DFT results

Calculations on ScO(OH) [R3m, No. 160] with a switching path (energies and Berry phases in r²SCAN+rVV10) yield a theoretical polarization switching field of 14.0 MV/cm.